crystal, case, theory, remark, result
bare Cu(111), "ordered monolayer of the thiol C11H22S (R-SH → RS* + ½ H2, R = undec-10-enyl), 4.55 molecules per nm², 1 per cell", r2SCAN+rVV10 on rev-vdW-DF2 geometries, not checked against measurements; without the metal adatoms that real thiolates bind, grafting energy per molecule from the vapour onto the ungrafted surface (favourable when negative) -2.14 eV
bare Mo(110), "ordered monolayer of the alkyne C14H26 (R-C≡CH → RCC* + ½ H2, R = dodecyl), 4.77 molecules per nm², 1 per cell", rev-vdW-DF2, not checked against measurements, grafting energy per molecule from the vapour onto the ungrafted surface (favourable when negative) -4.30 eV; reaction energy per unit area relative to the uncoated surface and gas-phase molecules (negative = favorable) -20.5 eV/nm²; work function of the unfunctionalized surface 4.83 eV
adsorbate-free Ta(110) surface, "ordered monolayer of the thiol C4H10S (R-SH → RS* + ½ H2, R = butyl), coverage 3.72 molecules nm⁻², 2 per surface cell", r2SCAN+rVV10 on rev-vdW-DF2 geometries, not checked against measurements, grafting energy per molecule from the vapour onto the ungrafted surface (favourable when negative) -3.40 eV; work function of the unfunctionalized surface 5.01 eV
bare wurtzite ZnO(10-10), "ordered monolayer of the thiol C12H26S (R-SH → RS* + H*, R = dodecyl, H* on a surface anion), 2.98 molecules per nm², 1 per cell", rev-vdW-DF2, not checked against measurements, grafting energy per molecule from the vapour onto the ungrafted surface (favourable when negative) -2.82 eV; reaction energy per unit area relative to the uncoated surface and gas-phase molecules (negative = favorable) -8.4 eV/nm²
adsorbate-free Ru(0001) surface, "ordered monolayer of the alkyne C20H38 (R-C≡CH → RCC* + ½ H2, R = octadecyl), coverage 4.54 molecules nm⁻², 2 per surface cell", rev-vdW-DF2, not checked against measurements, grafting energy per molecule from the vapour onto the ungrafted surface (favourable when negative) -3.96 eV; reaction energy per unit area relative to the uncoated surface and gas-phase molecules (negative = favorable) -17.9 eV/nm²; work function of the unfunctionalized surface 5.37 eV
OH-covered (0001) face of α-Al2O3 bearing 15.3 bridging OH groups per square nanometre, "ordered monolayer of the silanetriol C11H26O4Si (O-H* + R-Si(OH)3 → O-Si(OH)2R* + H2O, R = 11-hydroxyundecyl), coverage 3.41 molecules nm⁻², 2 per surface cell", BEEF-vdW on rev-vdW-DF2 geometries, not checked against measurements; the silanes aren't cross-linked, grafting energy per molecule from the vapour onto the ungrafted surface (favourable when negative) -0.70 eV
unmodified HfO2(001) in the monoclinic phase, "ordered monolayer of the sulfonic acid C18H38O3S (R-SO3H → RSO3* + H*, R = octadecyl, H* on a surface anion), coverage 3.79 molecules nm⁻², 1 per surface cell", BEEF-vdW on rev-vdW-DF2 geometries, not checked against measurements, grafting energy per molecule from the vapour onto the ungrafted surface (favourable when negative) -3.34 eV
adsorbate-free Cu2O(111), "ordered monolayer of the sulfonic acid C6H6O3S (R-SO3H → RSO3* + H*, R = phenyl, H* on a surface anion), coverage 4.84 molecules nm⁻², 3 per surface cell", BEEF-vdW on rev-vdW-DF2 geometries, "not checked against measurements; a non-stoichiometric surface may be more stable; not every molecule is bonded to the surface; protons moved, so the layer isn't quite the equation's product; includes a rearrangement of the surface", grafting energy per molecule from the vapour onto the ungrafted surface (favourable when negative) -1.35 eV
adsorbate-free Ag(111) surface, "ordered monolayer of the thiol C11H24S (R-SH → RS* + ½ H2, R = undecyl), coverage 4.63 molecules nm⁻², 1 per surface cell", rev-vdW-DF2, not checked against measurements; without the metal adatoms that real thiolates bind, grafting energy per molecule from the vapour onto the ungrafted surface (favourable when negative) -1.56 eV; reaction energy per unit area relative to the uncoated surface and gas-phase molecules (negative = favorable) -7.2 eV/nm²
adsorbate-free W(110) surface, "ordered monolayer of the carboxylic acid C13H26O2 (R-COOH → RCOO* + ½ H2, R = dodecyl), coverage 3.54 molecules nm⁻², 1 per surface cell", r2SCAN+rVV10 on rev-vdW-DF2 geometries, "not checked against measurements; a carboxylate has bent over, and binds through its carbon too; a packing with broken molecules is lower, so the layer may not last", grafting energy per molecule from the vapour onto the ungrafted surface (favourable when negative) -3.38 eV
adsorbate-free Co(0001) surface, "ordered monolayer of the carboxylic acid C3H6O2 (R-COOH → RCOO* + ½ H2, R = ethyl), coverage 5.44 molecules nm⁻², 2 per surface cell", BEEF-vdW on rev-vdW-DF2 geometries, not checked against measurements, grafting energy per molecule from the vapour onto the ungrafted surface (favourable when negative) -0.72 eV; work function of the unfunctionalized surface 5.14 eV
adsorbate-free Au(111) surface, "ordered monolayer of the thiol C18H38S (R-SH → RS* + ½ H2, R = octadecyl), coverage 3.92 molecules nm⁻², 2 per surface cell", BEEF-vdW on rev-vdW-DF2 geometries, not checked against measurements; without the metal adatoms that real thiolates bind; without the herringbone reconstruction, grafting energy per molecule from the vapour onto the ungrafted surface (favourable when negative) -1.15 eV